Formula & Symmetry & Functional & Result \\
\hline
tetragonal Ir$_2$PdZn$_9$ & No. 123 & r2SCAN & interband ε2 (3 eV) 8.7; interband ε2 (5 eV) 8.5 \\
tetragonal WAl & No. 129 & r2SCAN & interband ε2 (3 eV) 22; interband ε2 (5 eV) 22 \\
monoclinic Mg$_8$CuGa$_2$ & No. 12 & r2SCAN & interband ε2 (0.5 eV) 84; interband ε2 (0.75 eV) 47; interband ε2 (1 eV) 44; interband ε2 (1.25 eV) 56; interband ε2 (1.5 eV) 49; interband ε2 (2 eV) 30 \\
Al$_8$Cu$_4$Nd & I4/mmm, No. 139 & r2SCAN & interband ε2 (3 eV) 21; interband ε2 (5 eV) 6.9 \\
Na5Mg2Tl4 & P2/m & r2SCAN & interband ε2 (0.5 eV) 107; interband ε2 (0.75 eV) 42; interband ε2 (1 eV) 22; interband ε2 (1.25 eV) 17; interband ε2 (1.5 eV) 12; interband ε2 (2 eV) 9.4 \\
HfBi & Pmmn & r2SCAN+rVV10 & interband ε2 (3 eV) 14; interband ε2 (5 eV) 10 \\
monoclinic Sc$_2$Ni$_2$Ge & No. 15 & r2SCAN & interband ε2 (3 eV) 14; interband ε2 (5 eV) 9.1 \\
rhombohedral ZrVMn$_4$ & No. 160 & r2SCAN & interband ε2 (0.5 eV) 55; interband ε2 (0.75 eV) 33; interband ε2 (1 eV) 31; interband ε2 (1.25 eV) 28; interband ε2 (1.5 eV) 26; interband ε2 (2 eV) 28 \\
monoclinic Mg$_3$PtGa$_3$ & No. 12 & r2SCAN & interband ε2 (3 eV) 15; interband ε2 (5 eV) 4.7 \\
tetragonal MgPdPt$_6$ & No. 123 & r2SCAN & interband ε2 (0.5 eV) 148; interband ε2 (0.75 eV) 88; interband ε2 (1 eV) 59; interband ε2 (1.25 eV) 40; interband ε2 (1.5 eV) 32; interband ε2 (2 eV) 21 \\
Mg2Al & C2/m & r2SCAN & interband ε2 (3 eV) 3.8; interband ε2 (5 eV) 0.85 \\
tetragonal LaNi$_2$P$_4$ & No. 139 & r2SCAN & interband ε2 (3 eV) 12; interband ε2 (5 eV) 8.6 \\
TlSr$_2$N & Cmcm, No. 63 & r2SCAN+rVV10 & interband ε2 (0.5 eV) 21; interband ε2 (0.75 eV) 13; interband ε2 (1 eV) 7.3; interband ε2 (1.25 eV) 8.1; interband ε2 (1.5 eV) 12; interband ε2 (2 eV) 6.4 \\
Mg14GaAl & P-6m2 & r2SCAN & interband ε2 (0.5 eV) 157; interband ε2 (0.75 eV) 149; interband ε2 (1 eV) 66; interband ε2 (1.25 eV) 51; interband ε2 (1.5 eV) 33; interband ε2 (2 eV) 12 \\
tetragonal HfPd$_2$Cu & No. 123 & r2SCAN & interband ε2 (0.5 eV) 11; interband ε2 (0.75 eV) 18; interband ε2 (1 eV) 15; interband ε2 (1.25 eV) 19; interband ε2 (1.5 eV) 17; interband ε2 (2 eV) 18 \\
orthorhombic CaPd$_2$Zn$_3$ & No. 63 & r2SCAN & interband ε2 (0.5 eV) 108; interband ε2 (0.75 eV) 51; interband ε2 (1 eV) 31; interband ε2 (1.25 eV) 22; interband ε2 (1.5 eV) 15; interband ε2 (2 eV) 11 \\